Computed values

Crystal	Space group	Method	Density of states within about 0.2 eV of the Fermi energy [states/eV per atom]	Hill-averaged shear modulus G_H [GPa]	Young's modulus E in the Hill approximation [GPa]	Stiffness matrix element C11 [GPa]	Stiffness matrix element C12 [GPa]	Stiffness matrix element C13 [GPa]
SnIn2Rh2	P4/mbm, No. 127	DFT-PBEsol	0.454	38.29	104.8	175.4	128.1	119.0